crystal & symmetry & case & method & remark & result \\
\hline
gaseous Al(C2H5)2(CH3) & - & 10 Pa in 100 Pa of N2 & unimolecular rate theory on r2SCAN-D4//PBE0-D3(BJ) & the same calculation in ωB97M-V missed its lab check on main-group rates & log10 of the total first-order rate constant for one-step unimolecular decomposition, in s⁻¹, at 100 °C -3.3; log10 of the total first-order rate constant for one-step unimolecular decomposition, in s⁻¹, at 200 °C 0.1; log10 of the total first-order rate constant for one-step unimolecular decomposition, in s⁻¹, at 300 °C 2.3; log10 of the total first-order rate constant for one-step unimolecular decomposition, in s⁻¹, at 400 °C 3.9; onset temperature of one-step unimolecular decomposition, criterion k$_{tot}$ = 0.01 s⁻¹ 135 °C \\
diamond cubic Si & Fd-3m & Ga on Si's site next to interstitial Fe, charge 0, spin 3/2, about C3v symmetry, nucleus: Si with 4 Si at 2.34 to 2.36 Å, 4.79 Å from the atom with the most spin, mean of 3 alike & DD-PBE0 on HSE06 geometries & - & net unpaired spin inside the atomic Voronoi polyhedron 0.005 electrons \\
O-site vacancy in amorphous quaternary In–Ga–Zn–O, In:Ga:Zn = 1:1:2 & - & mean over sites & hybrid DFT (HSE06) & a learned potential made the glass; probably too shallow; leaves out levels buried in the valence band, so may be too shallow; some of its traps are shallow in r2SCAN, and may ionise in a larger cell & E$_{d}$ − E$_{C}$ (filled KS defect level), q = 0 -1.49 eV \\
hydroxyl-terminated monoclinic HfO$_{2}$($\bar{1}$11) with 2.3 terminal and 2.3 bridged OH per nm² & - & band of the O-H stretch of hydrogen-bonded OH bonded to two Hf (one mode per cell) at the reacting site before the step O-H* + ZnEt2 → O-ZnEt* + C2H6, 1.3 nm² cell & DFT (PBEsol) & - & mean internuclear distance r of the bonds taking part in the stretch 1.030 Å \\
gas-phase reaction Ir(iPr-amd)(chd) + H2 → IrH(chd) + HiPr-amd & - & chd: 1,3-cyclohexadiene, iPr-amd: N,N'-diisopropylacetamidinato & transition-state theory on PBE0-D3(BJ) & not checked against measurements; the saddle lies below the separated products; oxidative addition wasn't searched & decadic logarithm of the rate per molecule (s⁻¹) at T = 200 °C with 100 Pa of the co-reactant -5.3; decadic logarithm of the rate per molecule (s⁻¹) at T = 300 °C with 100 Pa of the co-reactant -2.4; decadic logarithm of the rate per molecule (s⁻¹) at T = 400 °C with 100 Pa of the co-reactant -0.4 \\
Mo_6/SiO$_{2}$(101) (α-cristobalite, 4.9 Si-H nm⁻²) & - & lowest form found, unreacted with the surface & DFT (PBEsol) & the same calculation in r2SCAN+rVV10 missed its lab check; rests on an intact structure that is metastable against reacting with the surface & energy per atom to break the cluster up completely into isolated adatoms on the surface 3.87 eV; energy to remove one atom from the cluster as an isolated adatom 4.34 eV; energy per atom above the bulk-metal reference 3.13 eV; binding energy per atom relative to free atoms (positive = bound) 3.99 eV; binding energy relative to separate adsorbed clusters of 4 and 2 atoms (positive if bound) 4.93 eV \\
the gas-phase reaction RuCp2 → Ru(cyclo[CCHCHCHCH])Cp + H & - & - & ωB97M(2)//PBE0-D3(BJ) & not checked against measurements & reaction enthalpy Δ$_{r}$H at T = 298 K 483.0 kJ mol⁻¹ \\
AlCl3(a) → AlCl2(a) + Cl(a) on the Ir(111) facet & - & - & rev-vdW-DF2 & this method puts whole depositions too far uphill & energy of reaction with all species adsorbed separately -0.05 eV \\
bilayer of a-Al$_{2}$O$_{3}$ on top of a-InGaZn$_{4}$O$_{7}$ & - & Al atom (bonded to 5 O at 1.82 to 1.97 Å; 2.6 Å from the defect's centre; 1.9 Å into the amorphous Al2O3 from the interface) at interstitial H (charge +1; 1.1 Å into the amorphous Al2O3 from the interface) in a stack & r2SCAN ΔSCF on HSE06 geometries & atoms' shifts narrowly missed their lab check; one small model of the interface; the frozen core made Al's shifts 12% off in test molecules & Al 2p chemical shift from the average binding energy in the bulk-like region of the amorphous Al$_{2}$O$_{3}$ in the absence of the defect 0.83 eV \\
O vacancy with added Cl near the interface of orthorhombic Hf0.5Zr0.5O2(100) on amorphous SiO2 & - & 0.7 Å into the orthorhombic Hf0.5Zr0.5O2 from interface 1 & hybrid DFT (HSE06) & one site in one model; this method missed its lab check & E$_{t}$ − E$_{V}$ (+1/0, o-Hf$_{0.5}$Zr$_{0.5}$O$_{2}$) 5.21 eV; E$_{t}$ − E$_{V}$ (0/-1, o-Hf$_{0.5}$Zr$_{0.5}$O$_{2}$) 5.42 eV \\
amorphous InGaZnO_x (In/Ga/Zn molar ratio 4/2/3) & - & O atom (bonded to 1 In and 2 Zn; 3.69 Å from the defect) at interstitial H (charge -1; as a hydroxyl; nearest metals Zn at 2.6 Å, In at 2.6 Å, In at 2.7 Å, Ga at 2.8 Å and Ga at 3.1 Å) & LAK on r2SCAN geometries & such values missed their lab check; a learned potential made the glass; it may ionize in a larger cell; metals trap two of the electrons, and in HSE06 such forms are almost never as stable as charge +1 & C_Q(¹⁷O) 5.35 MHz \\
an isolated pair of neutral Fe and Ta atoms & - & lowest electronic state found & scalar-relativistic r2SCAN & - & HOMO level at 0.3 Å separation -5.12 eV; HOMO level at 0.35 Å separation -6.76 eV; HOMO level at 0.4 Å separation -5.51 eV; HOMO level at 0.45 Å separation -4.24 eV; HOMO level at 0.5 Å separation -4.28 eV; HOMO level at 0.6 Å separation -3.50 eV \\
reaction CoF(CO)(g) → Co(CO)(g) + F(g) & - & - & CCSD(T)//ωB97X-D3(BJ) & not checked against measurements & bond dissociation energy (BDE) at 0 K 5.57 eV \\
isolated S⁰–Ar⁰ atom pair & - & lowest electronic state found, spin-unrestricted & scalar-relativistic r2SCAN & - & net number of unpaired spins at a separation of 1.6 Å 0.00; net number of unpaired spins at a separation of 1.8 Å 0.00; net number of unpaired spins at a separation of 2 Å 0.00; net number of unpaired spins at a separation of 2.2 Å 0.00; net number of unpaired spins at a separation of 2.4 Å 2; net number of unpaired spins at a separation of 2.6 Å 2 \\
addition reaction RuO$_{4}$ + SiH$_{4}$ → RuO$_{2}$(SiH$_{3}$O)(OH) in the gas phase & - & - & transition-state theory with Eckart tunneling on CCSD(T)//ωB97X-D3(BJ) & not checked against measurements; may be far slower at low pressure; its basis overbinds saddles with such heavy atoms, so the barrier is probably too low & log10 rate constant (cm3 molecule-1 s-1, 100 °C, high-P limit) -17.3; log10 rate constant (cm3 molecule-1 s-1, 200 °C, high-P limit) -16.2; log10 rate constant (cm3 molecule-1 s-1, 300 °C, high-P limit) -15.5; log10 rate constant (cm3 molecule-1 s-1, 400 °C, high-P limit) -14.9 \\
adsorbed CH$_{3}$I on hydroxylated alpha-Al$_{2}$O$_{3}$(0001), 15.3 bridging OH/nm² & - & coverage 0.73 per nm², intact & HSE06-D3//r2SCAN+rVV10 & not checked against measurements & adsorption energy, defined as E(adsorbate/surface) − E(surface) − E(free adsorbate) -0.52 eV \\